compound; system; theory; remark; free-to-bound emission linewidth at 0 K (electron capture in charge state +1) [eV]
monoclinic HfO₂; interstitial Ru atom, net spin 1 μB at charge +1 and 0 μB at charge 0; HISS; such values missed their lab check; 0.50